Simulation summary

| Crystal | System | Functional | Remark | Result |
|---|---|---|---|---|
| a bilayer of WSiGeN4 (N-Si-N-W-N-Ge-N from the bottom) in AbBcBbA AcCbCcA stacking | sites lettered from the bottom, anions in capitals | r²SCAN+rVV10 | not checked against measurements | stacking energy relative to AbBcBbA BaAcAaB 91.97 meV per unit cell; d_int (distance between the layers' facing atomic planes) 3.449 Å; potential step ΔV (upper minus lower vacuum) -996.1 mV |
| a bilayer of WSiGeN4 (N-Si-N-W-N-Ge-N from the bottom) on MoSi2N4 in AbBcBbA AcCbCcA stacking | sites lettered from the bottom, anions in capitals, strained to a common lattice | DFT (LDA) | not checked against measurements | stacking energy relative to AbBcBbA BaAcAaB 66.96 meV per unit cell; d_int (distance between the layers' facing atomic planes) 3.620 Å; potential step ΔV (upper minus lower vacuum) -542.8 mV |
| antiparallel bilayer of MoGe2N4 midway between AbBcBbA BaAcAaB and AbBcBbA CbBaBbC stacking | bottom-up stacking notation, uppercase anions | r²SCAN+rVV10 | not checked against measurements | stacking energy relative to AbBcBbA BaAcAaB 41.83 meV per unit cell; d_int (distance between the layers' facing atomic planes) 2.950 Å |